Crystal; Symmetry; System; Functional; Remark; Result
In3VO7; No. 160; -; PET-MAD-S 1.6 (machine-learned potential); -; "Voigt–Reuss–Hill shear modulus 26.00 GPa; VRH Young's modulus 71.95 GPa; elastic constant C11 111.6 GPa; elastic constant C12 79.94 GPa; elastic constant C13 107.7 GPa; elastic constant C33 197.8 GPa"
ordered Zn0.2Hg0.8S; No. 156; -; PET-OMAD-S (machine-learned potential); -; "Voigt–Reuss–Hill shear modulus 15.46 GPa; VRH Young's modulus 42.68 GPa; elastic constant C11 75.76 GPa; elastic constant C12 49.34 GPa; elastic constant C13 45.20 GPa; elastic constant C33 108.7 GPa"
Rb2K2Mg2SnSi; No. 38; -; MACE-MPA-0 (machine-learned potential); -; "Voigt–Reuss–Hill shear modulus 4.73 GPa; VRH Young's modulus 12.56 GPa; Hill-averaged Poisson ratio 0.329; longitudinal sound speed in the polycrystalline material 2.801 km s⁻¹; transverse wave speed c_T in a polycrystalline solid 1.415 km s⁻¹; Debye temperature from elastic constants 139.2 K"
Li3LuBi2; P-3m1; -; SevenNet-0 (machine-learned potential); -; "Voigt–Reuss–Hill shear modulus 16.57 GPa; VRH Young's modulus 44.08 GPa; elastic constant C11 73.75 GPa; elastic constant C12 33.32 GPa; elastic constant C13 29.42 GPa; elastic constant C33 60.37 GPa"
TiTaCo4Ni2; No. 25; -; PET-OMat-S (machine-learned potential); -; "Voigt–Reuss–Hill shear modulus 110.5 GPa; VRH Young's modulus 282.2 GPa; Hill-averaged Poisson ratio 0.278; longitudinal sound speed in the polycrystalline material 5.922 km s⁻¹; transverse wave speed c_T in a polycrystalline solid 3.287 km s⁻¹; Debye temperature from elastic constants 478.6 K"
C18H10Te4; P-1; -; SevenNet-0+D3(BJ) (machine-learned potential); -; "Voigt–Reuss–Hill shear modulus 4.98 GPa; VRH Young's modulus 13.09 GPa; Hill-averaged Poisson ratio 0.313"
CsSnI2Br; No. 47; -; PET-MAD-S 1.6 (machine-learned potential); -; "Voigt–Reuss–Hill shear modulus 5.49 GPa; VRH Young's modulus 14.84 GPa; Hill-averaged Poisson ratio 0.352; longitudinal sound speed in the polycrystalline material 2.325 km s⁻¹; transverse wave speed c_T in a polycrystalline solid 1.112 km s⁻¹; Debye temperature from elastic constants 105.6 K"
Rb2UF6 (rubidium hexafluorouranate(IV)); No. 189; -; SevenNet-0 (machine-learned potential); -; "Voigt–Reuss–Hill shear modulus 17.15 GPa; VRH Young's modulus 45.38 GPa; elastic constant C11 70.35 GPa; elastic constant C12 36.91 GPa; elastic constant C13 20.57 GPa; elastic constant C33 88.43 GPa"
Mg2SnSiN4; Ama2; -; PET-OMat-S (machine-learned potential); -; "Voigt–Reuss–Hill shear modulus 75.80 GPa; VRH Young's modulus 191.8 GPa; frequency of the highest optical mode at Γ in the computed cell 873.2 1/cm; relative energy E_rel (reference: I-42m ordering) 33.39 meV per atom; Hill-averaged Poisson ratio 0.265; longitudinal sound speed in the polycrystalline material 7.550 km s⁻¹"
Ni3AgPb2Bi; No. 8; -; MACE-MPA-0 (machine-learned potential); -; "Voigt–Reuss–Hill shear modulus 24.79 GPa; VRH Young's modulus 66.85 GPa; Hill-averaged Poisson ratio 0.348; longitudinal sound speed in the polycrystalline material 3.112 km s⁻¹; transverse wave speed c_T in a polycrystalline solid 1.501 km s⁻¹; Debye temperature from elastic constants 186.4 K"
Re5Fe; No. 65; on the lattice of Mn5Fe; r2SCAN; doubtful: a control may not isolate what it is meant to, or may not be quite as described; "Voigt–Reuss–Hill shear modulus 209.6 GPa; VRH Young's modulus 553.6 GPa"
Cs2In2Bi2S; No. 139; -; PET-MAD-S 1.6 (machine-learned potential); -; "Voigt–Reuss–Hill shear modulus 6.05 GPa; VRH Young's modulus 16.08 GPa; elastic constant C11 49.68 GPa; elastic constant C12 14.78 GPa; elastic constant C13 6.66 GPa; elastic constant C33 14.21 GPa"
RbLi2YCl6; No. 148; on the lattice of RbLi2BiCl6; PBEsol; -; "Voigt–Reuss–Hill shear modulus 7.39 GPa; VRH Young's modulus 18.78 GPa; elastic constant C11 30.51 GPa; elastic constant C12 9.47 GPa; elastic constant C13 6.11 GPa"
TiNiAl3; No. 156; -; SevenNet-l3i5 (machine-learned potential); -; "Voigt–Reuss–Hill shear modulus 29.88 GPa; VRH Young's modulus 81.20 GPa; elastic constant C11 135.8 GPa; elastic constant C12 92.82 GPa; elastic constant C13 76.70 GPa; elastic constant C33 109.5 GPa"
SrCu3Al2; No. 191; -; SevenNet-0 (machine-learned potential); -; "Voigt–Reuss–Hill shear modulus 31.09 GPa; VRH Young's modulus 82.45 GPa; elastic constant C11 105.6 GPa; elastic constant C12 54.01 GPa; elastic constant C13 63.96 GPa; elastic constant C33 149.6 GPa"
Cs3Rb2AuSbP; No. 160; -; PET-OMAD-S (machine-learned potential); -; "Voigt–Reuss–Hill shear modulus 8.00 GPa; VRH Young's modulus 20.71 GPa; elastic constant C11 29.25 GPa; elastic constant C12 14.81 GPa; elastic constant C13 5.28 GPa; elastic constant C33 41.71 GPa"